DFT results

We ran transition-state theory on HSE06-D3(BJ)//r²SCAN+rVV10 with a ωB97M-V cluster correction on the reaction O-H* + SiCl4 + NMe3 → O-SiCl3* + NMe3·HCl (first ligand exchange) on (101) surface of α-cristobalite SiO₂ with 4.9 Q³ silanols per nm² (lateral cell size 1.63 nm²) (remark: r2SCAN+rVV10 missed its lab check on barriers; a lower path may exist) and found that its log10 surface reaction rate constant (s⁻¹, from the adsorbed state, 100 °C) is 1.3, its log10 surface reaction rate constant (s⁻¹, from the adsorbed state, 200 °C) is 3.4, its log10 surface reaction rate constant (s⁻¹, from the adsorbed state, 300 °C) is 4.8 and its log10 surface reaction rate constant (s⁻¹, from the adsorbed state, 400 °C) is 5.7.